Calculated properties

We ran ωB97M-V//ωB97X-D3(BJ) on the gas-phase dissociative electron attachment e⁻ + PMe2(OiPr) → PMe2⁻ + OiPr (remark: not checked against measurements) and found that its thermodynamic threshold energy at 0 K is 3.10 eV.

When the gas-phase electron-impact dissociative ionization Co(SiH₃)(CO)₂ + e⁻ → Co(SiH₃)(CO)⁺ (rearranged) + CO + 2e⁻ is calculated with CCSD(T)//ωB97X-D3(BJ) (remark: not checked against measurements; a ground state's spin is unsure), the thermodynamic threshold energy at 0 K is 8.40 eV.